First-principles data

formula, theory, remark, complex binding energy (positive means attraction) for neutral defects [eV]
Sn_W–H_ad complex in free-standing monolayer 2H-WSe2, HSE06, the same atoms are lower as another defect; not checked against measurements, 1.74